Computed values

4H-SiC (P63mc), O on C's site, 4H polytype, hexagonal (h) C site, neutral, O relaxed off the site by PBEsol (partly with r2SCAN force constants) + T-matrix (remark: not checked against measurements; from a small supercell, whose images affect the defect strongly) → phonon-scattering resonance frequency f_res 4.6 THz
the aqueous cleavage of the Si-Si bond of SiH(OH)-SiH2 in the ring SiH(OH)(SiH2)4 (a cluster model of amorphous silicon) by F⁻, 3 further explicit waters, etchant at 1 mol/L, associative path by ωB97M-V/C-PCM//B3LYP-D4 (remark: this method missed its lab check) → Gibbs free energy of the reactant complex relative to the separated reactants at 25 °C 15.4 kJ mol⁻¹, Gibbs free energy of the first transition state (Si-F bond formation) relative to the separated reactants at 25 °C 31.5 kJ mol⁻¹, Gibbs free energy of the first intermediate (adduct) relative to the separated reactants at 25 °C 22.0 kJ mol⁻¹, Gibbs free energy of TS2 (Si–Si bond cleavage) relative to the separated reactants at 25 °C 28.3 kJ mol⁻¹, Gibbs free energy of the second intermediate (bond cleaved, new group on the central atom) relative to the separated reactants at 25 °C 15.0 kJ mol⁻¹, free energy of the third activated complex (H transfer) relative to the sum of the individual reactant free energies at 25 °C 18.9 kJ mol⁻¹
extra Rh atom in organosilicate glass (SiCOH) with one methyl group to each Si, charge 0, mean over cells by r²SCAN (remark: not checked against measurements; the glass is a bond-switching model) → migration barrier over 10 Å from the lowest-energy site 1.34 eV
hexagonal La2O3, nitrogen substituting for oxygen, on the 1a site with 6 La + 6 O neighbours at a mean 2.94 Å by DD-RSH-CAM (remark: this charge state isn't settled) → nearest-neighbour distance dNN of N (neighbour: La), charge -1 2.68 Å, off-centre displacement of the N atom at charge -1 0.01 Å
InGaZnO4 (P2/m), vacancy of Zn, with its cations ordered, net spin 1 μB at charge -1 and 0 μB at charge -2 by r²SCAN (remark: one charge is never the lowest (negative U); such values missed their lab check) → effective phonon energy at charge -1, -1/-2 configuration coordinate 30 meV, lattice relaxation energy in charge state -2, starting from the relaxed structure of charge state -1 0.40 eV, Huang-Rhys parameter for charge state -2, from the relaxed geometry of charge state -1 7.9, effective phonon energy at charge -2, -1/-2 configuration coordinate 34 meV, emission bandwidth at 0 K for electron capture by a center of charge -1 0.36 eV
Ir(211) with adsorbed CF3C(O)CCOH by detailed balance with unit sticking on rev-vdW-DF2 (remark: this method missed its lab check on binding energies) → log10 of the desorption rate constant in s⁻¹ at 200 °C -25.8, log10 of the desorption rate constant in s⁻¹ at 300 °C -17.8, log10 of the desorption rate constant in s⁻¹ at 400 °C -12.2
amorphous SiO2 surface bearing 4.1 OH groups per nm², reaction C3H9OSi* + H* → C3H10OSi at a full inhibitor layer of (dimethylamino)trimethylsilane (bound by SiMe3(NMe2) + H* → SiC3H9* + C2H7N; 2.8 per nm²), 1.45 nm² cell by transition-state theory on r2SCAN+rVV10 (remark: this method missed its lab check on layers' densities and losses; one patch of a glass that a learned potential made; the slab has a lower form; with estimated vibrations) → Arrhenius-form activation energy for release of the gaseous product from the surface at 250 °C 0.57 eV, log10 of the prefactor of desorption of the gaseous product in s⁻¹ at 250 °C 17.3, base-10 logarithm of the product desorption rate constant in s⁻¹ at 250 °C 11.8
the reactant complex of the gas-phase ligand exchange Ni(tmeda)Cl2 + Si2H6 → NiH(tmeda)Cl + SiH3SiH2Cl, triplet; tmeda: tetramethylethylenediamine by PW6B95-D3(BJ)//ωB97X-D3(BJ) (ωB97X-V for some structures) (remark: not checked against measurements) → H(298 K) − ΣH(free reactants, 298 K) -31.3 kJ mol⁻¹